First-principles data

Task: estimate the Tersoff (force field) result for BeO (space group P42/mnm) (+1.5% shear strain between [100] and [001]).
Answer: strain energy per atom 0.925 meV atom⁻¹ and shear stress 2.490 GPa